Computed values

Within RPBE//rev-vdW-DF2, the reaction Ir(C2H4)2(Cp)* → Ir(C2H4)2* + (Cp)* on Ir(111) precovered with 7.4 O per nm² (1.61 nm² cell) (remark: the barrier may be far too high, as the path may not begin at the reactant's lowest pose; the clean surface's value is doubtful; DFT didn't follow the whole path) is found to have a coverage-induced shift of the transition-state energy from its clean-surface value, both relative to the gas phase of 0.77 eV. the reaction Ru(hfac)2(CO)2* → Ru(hfac)(CO)2* + hfac* on Ru(0001) precovered with 23.9 B per nm² (1.59 nm² cell, hfac: hexafluoroacetylacetonate) was studied in RPBE//rev-vdW-DF2 (remark: the surface itself rearranges; the search may have missed a lower arrangement of the layer; the clean surface was searched harder than the layer; only an estimate, as no saddle converged; the clean surface's value is doubtful; it binds differently on the clean surface), where its coverage-induced shift of the transition-state energy from its clean-surface value, both relative to the gas phase equals 0.78 eV.